Crystal; Symmetry; System; Method; Remark; Result
VW3Co4Ge4; Pm; -; SOGGA; -; theoretical band gap 0.0 eV
V2CsS2O; P4/mmm, tetragonal; Mn_V, substitution level 1/8; PBEsol; -; "density of electronic states g(E) within roughly 0.4 eV on either side of the Fermi level 0.390 states/eV per atom; spin polarization P close to the Fermi level 7.29 %; net magnetic moment of the simulation cell (spin only) 1.992 μB; maximum local spin moment 3.356 μB"
In2Au3Pd(100) slab; C2/m, monoclinic; film thickness 11.9 Å; PBEsol; -; work function φ 4.5 eV
Ru5NbTi4(110) slab; P4/mmm, tetragonal; film thickness 4.3 Å; HSE06; -; theoretical band gap 0.0 eV
thortveitite-type Y2Si2O7; -; Li_Si, substitution level 1/6; r²SCAN+D3(BJ); -; "net magnetic moment of the simulation cell (spin only) 3 μB; maximum local spin moment 0.752 μB"
AlGa2AsSb2; Pm, monoclinic; Si_Ga (site 3 of 4), substitution level 1/8; optB88-vdW; doubtful: it includes the strain energy of another functional's geometry; energy of substitution 1.1 eV
Al8CuRu3; Immm, orthorhombic; -; r²SCAN+SOC; -; theoretical band gap 0.0 eV
SrGeV2O8(100) slab; C2/m, monoclinic; film thickness 8.4 Å; HSE06; -; theoretical band gap 2.4 eV
Al3Ga3Sb2PAs3(010) slab; Cm, monoclinic; film thickness 12.3 Å; PBEsol+D3; doubtful: it includes the strain energy of another functional's geometry; surface energy per unit area 0.8 J/m²
Zn2Zr3Sc2; R3m, rhombohedral; Mg_Zn (next to 4 Sc, 3 Zn and 4 Zr), substitution level 1/8; HSE06; doubtful: the average over energy may be far from the value at the Fermi level itself, and can even change the other way; density of electronic states g(E) within roughly 0.4 eV on either side of the Fermi level 0.481 states/eV per atom
GaCu2PdSc4; R-3m, rhombohedral; -; r²SCAN+D3(BJ); -; density of electronic states g(E) within roughly 0.4 eV on either side of the Fermi level 0.642 states/eV per atom
Mo3W4Nb2(0001) slab; P-3m1, trigonal; film thickness 8.2 Å; SG4; -; density of electronic states g(E) within roughly 0.2 eV on either side of the Fermi level 0.872 states/eV per atom
MAX-phase GaTa2C; -; Sc_Ta, substitution level 1/16; PBEsol; -; density of electronic states g(E) within roughly 0.4 eV on either side of the Fermi level 0.342 states/eV per atom
Ag2CuSc3Se6; P-31m, trigonal; -; LDA; doubtful: it includes the strain energy of another functional's geometry; enthalpy of mixing ΔH_mix from the P-3m1 end members ScCuSe2 and ScAgSe2 17.33 meV per atom
Al3Ga2; R-3m, rhombohedral; Pb_Al (next to 6 Al and 6 Ga), substitution level 1/21; LDA; -; density of electronic states g(E) within roughly 0.4 eV on either side of the Fermi level 0.373 states/eV per atom
Fr9BiSb2; Immm; -; HSE06; -; V/N 54 Å³/atom
Hf6Si2P; P-62m, hexagonal; -; PET-OMat-S (machine-learned potential); -; formation energy per atom -0.8 eV/atom
Bi2Sb2Te3Se3; -; free-standing 2D crystal; PBEsol; -; electron effective mass m* 0.10 m0
AlFeRuTa; F-43m, cubic; Fe_Ta[0], 32-atom supercell; r2SCAN; doubtful: the moment doesn't fit the electron count, so bands are partly filled on this k-mesh; "net magnetic moment of the simulation cell (spin only) 3.222 μB; maximum local spin moment 3.026 μB"
Mg4Ag5Bi; P4/mmm; (110) surface, 7.1 Å film; HLE17; -; density of electronic states g(E) within roughly 0.2 eV on either side of the Fermi level 0.342 states/eV per atom
SnTi8GeN4O2; Imm2, orthorhombic; -; r2SCAN; -; formation energy per atom -1.8 eV/atom
Ru4Y5Ca(110) slab; P4/mmm, tetragonal; film thickness 9.6 Å; HSE06; -; density of electronic states g(E) within roughly 0.2 eV on either side of the Fermi level 0.610 states/eV per atom
SnSi6; C2/m, monoclinic; V_Si[0] (site 2 of 6), 42-atom supercell; HSE06; doubtful; "net magnetic moment of the simulation cell (spin only) 0.251 μB; maximum local spin moment 0.071 μB"
AlGa2InIrCa; Pmma, orthorhombic; -; optB88-vdW; -; density of electronic states g(E) within roughly 0.4 eV on either side of the Fermi level 0.276 states/eV per atom
Co2TiP2(11-20) slab; P-3m1, trigonal; film thickness 5.4 Å; BEEF-vdW; doubtful: it includes the strain energy of another functional's geometry; surface energy per unit area 1.9 J/m²
BiAgSrBa(110) slab; F-43m, cubic; film thickness 5.7 Å; r2SCAN; -; surface energy per unit area 0.5 J/m²
Fe2Pd3Au; P4/mmm; (110) surface, 5.8 Å film; HSE06; -; net magnetic moment μ 1.3 μB per atom
Ba4Au2O; I4/mmm; -; HSE06; doubtful: it includes the strain energy of another functional's geometry; formation energy per atom -1.1 eV/atom
AgYbGe; P-62m, hexagonal; -; HSE06; -; density of electronic states g(E) within roughly 0.4 eV on either side of the Fermi level 0.602 states/eV per atom
B2 PdCu; Pm-3m; Si substituting for Cu, 1 in 16; r²SCAN+rVV10; -; density of electronic states g(E) within roughly 0.4 eV on either side of the Fermi level 0.519 states/eV per atom
Zr2SnSTe4Se; Cm, monoclinic; -; r2SCAN; doubtful: it relaxed to a cell whose proportions differ from the given one's by over 8%; compression modulus 18 GPa
PbLi2K2O4; C2/m, monoclinic; V_Li[0], 27-atom supercell; LDA; -; "theoretical largest energy gap near the Fermi level 1.602 eV; theoretical HOMO-LUMO energy gap ΔEHL 0.000 eV"